Calculated properties

Q: What does r²SCAN give for an O atom (bonded to 3 In; 3.77 Å from the defect) at an O vacancy (charge 0; the missing O was bonded to 3 In and 1 Ga; nearest metals In at 2.0 Å, In at 2.1 Å, In at 2.1 Å, Ga at 2.3 Å and Ga at 4.0 Å) in amorphous In-Ga oxide (In:Ga = 2:1) (remark: not checked against measurements; a learned potential made the glass; it may ionize in a larger cell; with the core hole its sign may differ)?
A: The initial-state O 1s binding energy relative to the average for oxygen in the defect-free film is -0.72 eV and the initial-state O 1s core-level shift (CLS) from the same atom's binding energy in the pristine structure is 0.02 eV.

Task: estimate the RPBE//rev-vdW-DF2 result for the reaction MoH2Cp2(g) + 4 SiHCl3(g) → MoSi2(s) + 2 SiCl4(g) + 5 C2H2(g) + H2(g) + 4 HCl(g) (remark: this method missed its lab check, putting depositions too far uphill).
Answer: ΔE_rxn (electronic) 11.23 eV, ΔrG at 200 °C, pi = 1 bar for every gas 5.76 eV, ΔrG at 300 °C, pi = 1 bar for every gas 4.73 eV and ΔrG at 400 °C, pi = 1 bar for every gas 3.70 eV

Task: estimate the RPBE on rescaled rev-vdW-DF2 geometries result for O* on Si-terminated ZrSi2(021) (axes c < a < b, 1.6 O atoms/nm², most stable site) (remark: the same calculation in rev-vdW-DF2 missed its lab check on pure metals).
Answer: ΔE_ads for H2O(g) + * → O* + H2(g) (negative if exothermic) -1.08 eV

Task: estimate the RPBE result for the (10-13)[1-210] symmetric tilt grain boundary in hcp Ru (pulled along its normal at 0 K with the lateral lattice held, 44-site bicrystal 2.7 Å across at its narrowest with boundaries 13 Å apart, 450 eV cutoff) (remark: not checked against measurements; usually a few % past an instability).
Answer: theoretical strength σth (maximum normal stress in tension) 33.6 GPa

Task: estimate the harmonic transition-state theory on r²SCAN+rVV10//rev-vdW-DF2 result for the reaction of cyclopentadienylzirconium trichloride (ZrCpCl3*) with Al(CH3)2* to ZrCpCl2* + Al(CH3)2Cl* on Al-terminated D0_23 ZrAl3(110) (remark: the same calculation in rev-vdW-DF2 missed its lab check on barriers; the barrier may be too low, as DFT didn't follow the whole path).
Answer: log10 of the forward rate coefficient in s⁻¹ per surface site at 200 °C, for unit coverages of the reactants 9.9, log10 of the forward rate coefficient in s⁻¹ per surface site at 300 °C, for unit coverages of the reactants 10.3, log10 of the forward rate coefficient in s⁻¹ per surface site at 400 °C, for unit coverages of the reactants 10.5 and log10 of the backward rate constant in site⁻¹ s⁻¹ at 300 °C and unit coverages 5.5

Task: estimate the PBEsol result for the band of the bend of OH bonded to Si (mixed with the Si-O stretch of OH bonded to Si; motion of the slab's own bonds; 2 modes per cell) at the reacting site before the step O-H* + Mo(NMe2)4 → O-Mo(NMe2)3* + HNMe2 on hydroxylated (101) face of α-cristobalite SiO2 with 4.9 OH nm⁻² present as single silanols (1.6 nm² cell) (remark: not checked against measurements; rough, from few k-points).
Answer: IIR per cell (in-plane, x + y) 190 km/mol

Task: estimate the DD-RSH-CAM result for a Si interstitial in MgZn7Se8 (F-43m, #216) (an ordered alloy) (remark: a lower state may be missing; this method missed its lab check).
Answer: transition level ε(2+/0) measured from the VBM 1.99 eV and transition level ε(2+/0) measured down from the CBM 1.21 eV

Q: What does DD-r²SCAN give for the F-C pair (F_O–C_O) in α-Al2O3 (R-3c, #167) (in its lowest form at each charge) (remark: the pair may not be bound; not checked against measurements)?
A: The relaxation volume in charge state +2 with the Fermi level at the valence band maximum is 7.8 Å^3 and the ΔV_rel (q = +2, EF = EC) is 23.9 Å^3.

Q: What does r²SCAN with HSE06 band edges give for Cu on La's site in hexagonal La2O3 (P-3m1) (in the growth that favours it most, with chemical potentials relative to the elements of -0.62 eV for Cu and -7.53 eV for La) (remark: not checked against measurements)?
A: The formation energy (EF = Eg/2) is 0.79 eV.

Q: What does r²SCAN give for interstitial H in amorphous In-Si oxide (In:Si = 14:1) (charge -1, as a hydroxyl whose O is bonded to In at 2.26 Å, In at 2.28 Å, In at 2.44 Å, with the next O 1.7 Å from H) (remark: a learned potential made the glass; this method's wavenumbers just missed their lab check)?
A: The O-H stretching frequency in the harmonic approximation is 3030 cm-1, the oxygen–hydrogen bond length is 0.998 Å and the H Bader charge is 0.60 e.

Task: estimate the rev-vdW-DF2 result for the band of the Ga-O stretch of OH bonded to Ga and In (one mode per cell) at the reacting site after the step O-MoO2Cl* + H2O → O-MoO2(OH)* + HCl (earlier: MoO2Cl2 binds at O-H and loses Cl as HCl) on amorphous InGaZnO4 surface model (OH coverage = 6.9 nm⁻²) (1.2 nm² cell) (remark: such values missed their lab check in r2SCAN+rVV10; one small patch, and a learned potential made the glass; the product may have lower forms).
Answer: wave number (harmonic) 517 cm-1

Task: estimate the harmonic transition-state theory on RPBE//rev-vdW-DF2 result for the dissociation of adsorbed SiH3Cl into adsorbed SiH3 and Cl on O-covered, Si-terminated tetragonal WSi2(112) (12.9 O nm⁻²) (1.24 nm² cell) (remark: the surface itself rearranges; it may split as it lands; may include a further rebuilding of the surface; the reactant is unbound in this method, so this means little).
Answer: log10(kf/s⁻¹) at 200 °C -8.6, log10(kf/s⁻¹) at 300 °C -5.0 and log10(kf/s⁻¹) at 400 °C -2.5

Q: What does LAK ΔSCF on r²SCAN geometries give for an O atom (neighbours Zn at 1.92 Å (which has 4 O), Zn at 1.96 Å (3 O), In at 2.12 Å (5 O), Zn at 2.27 Å (3 O); 2.71 Å from the defect) at interstitial H (charge -1; as H on metal; nearest metals Zn at 1.6 Å, Zn at 1.7 Å, In at 3.0 Å, Zn at 3.0 Å and In at 3.1 Å) in amorphous In-Zn oxide (In:Zn = 1:3) (remark: not checked against measurements; a learned potential made the glass; the structure isn't a minimum in HSE06; usually not the lowest form at this charge; without the cell's charged background, about 0.2 eV higher per unit of positive charge)?
A: The ΔEB(O 1s) with respect to the pristine-film O average is -0.33 eV.

Q: What does rev-vdW-DF2 give for subsurface S interstitial at the Si-terminated Mo3Si(110) surface (1.5 S atoms/nm², most stable site 2.15 to 4.3 Å deep) (remark: metastable, as a structure with a displaced host atom lies over 1 eV lower)?
A: The lowest of the three S normal-mode frequencies in a rigid host is 285 cm-1, the second lowest of the three S normal-mode frequencies in a rigid host is 331 cm-1 and the highest of the three vibrational frequencies of S (host atoms fixed) is 521 cm-1.

Q: What does rev-vdW-DF2 give for IrCp(CO)2 adsorbed on Ir(111) precovered with 5.6 NH per nm² (1.61 nm² cell) (remark: the layer rearranges into a lower form than its reference; the layer has a lower arrangement that the search missed; the search may have missed a lower arrangement of the layer)?
A: The shortest adsorbate-surface Ir-Ir bond length is 2.69 Å, the d_min(C–Ir), adsorbate C to surface Ir is 1.95 Å, the d_max(Ir-C) within the adsorbate is 2.35 Å, the carbon–carbon bond length in the adsorbate is 1.43 Å and the C-O bond length of the adsorbed species is 1.20 Å.

Task: estimate the r²SCAN result for O on C's site next to interstitial H in 3C-SiC (F-43m) (3C polytype, charge +1, C2v symmetry, local vibrational mode: the 3rd highest of 3) (remark: may lie within the host's longitudinal optical band).
Answer: fraction of the mode's kinetic energy localized on the defect's H atom 0.74 and tilt of the defect H atom's oscillation direction away from ⟨110⟩ 1 °

Q: What does DD-PBE0 on HSE06 geometries give for Al on C's site next to interstitial C in C (Fd-3m) (charge -2, spin 1/2, about Cs symmetry, nucleus: Al with 5 C at 1.80 to 2.04 Å, part of the defect, 2.4 Å from the atom with the most spin)?
A: The quadrupole coupling constant CQ(²⁷Al) is -8.06 MHz and the atomic spin population (Voronoi partitioning) is 0.002 electrons.

Task: estimate the LDA result for a bilayer of ZrSSe (Se-Zr-S from the bottom) on SnSe2 sliding from AbC AbC to AbC BcA stacking (sites lettered from the bottom, anions in capitals, strained to a common lattice) (remark: not checked against measurements; the LDA lacks long-range dispersion).
Answer: E_bind in the AbC AbC stacking 14.01 meV/Å²

Task: estimate the binary-encounter-Bethe (BEB) theory on G0W0 levels//ωB97X-D3(BJ) result for gaseous P(NH2)(NHtBu)2 (name: aminobis(tert-butylamino)phosphine) (remark: not checked against measurements).
Answer: total electron ionization cross section at 10 eV 0.710 Å², total electron ionization cross section at 12 eV 1.81 Å², total electron ionization cross section at 15 eV 5.38 Å², total electron ionization cross section at 20 eV 13.3 Å², total electron ionization cross section at 30 eV 24.7 Å² and total electron ionization cross section at 50 eV 33.9 Å²

Q: What does RPBE give for an isolated Co adatom on a pseudomorphic Cu monolayer on Mo(110) (remark: not checked against measurements; a lower route may have been missed; a lower site may have been missed; the adatom is metastable, as it's lower once it enters or rearranges the surface; it may sink or react before it hops; it's partly embedded in the top layer; the added element's arrangement is assumed)?
A: The hopping barrier along the easiest diffusion direction is 0.546 eV.

Task: estimate the PBE0-D3(BJ)//ωB97X-D3(BJ) result for gaseous VCp(OH)⁺ (triplet, cation of: (cyclopentadienyl)(hydroxo)vanadium) (remark: the singlet is spin-contaminated, so the true gap is probably about twice this).
Answer: singlet–triplet electronic energy gap (ES − ET) 0.31 eV

Task: estimate the rev-vdW-DF2//r²SCAN+rVV10 result for the etch step (*Ge)GeI3 → *GeI + GeI2(g) (GeI2 leaving; once the site has reacted with 2 HI) on dimerized Ge(100)-(2×1) with one terminal Ge-H bond per dimer atom (1.28 nm² cell) (remark: r2SCAN+rVV10 missed its lab check on barriers; may include the relief of strain in an etched pit).
Answer: energy barrier for the back reaction from the adsorbed product complex 0.27 eV

Task: estimate the HSE06 result for the Zr-La pair (Zr_Hf–La_Hf) in m-HfO2 (charge +1, spin 1, about C1 symmetry, nucleus: O with 1 O at 2.10 Å and 4 Hf at 2.20 to 2.45 Å, 4.9 Å from the atom with the most spin).
Answer: ¹⁷O HFC principal value Aii (lowest in magnitude) -1.01 MHz, intermediate-magnitude principal value of the ¹⁷O hyperfine tensor -1.47 MHz, largest-magnitude principal value of the ¹⁷O hyperfine tensor -110 MHz and core contribution to the ¹⁷O Fermi contact term 31.0 MHz

Q: What does r²SCAN+rVV10 give for an O atom (bonded to O, and to 2 Ga of the surface) of intact adsorbed O2 on bare GaAs(110) (coverage 0.74 per nm²) (remark: a bond of the surface opens)?
A: The bond length d(O-O) is 1.50 Å, the d_min(O_ads–Ga_surf) is 1.91 Å, the maximum O–Ga bond distance to the substrate is 2.15 Å and the height along the surface normal, measured from the adsorbate-free slab's topmost heavy atom is -1.1 Å.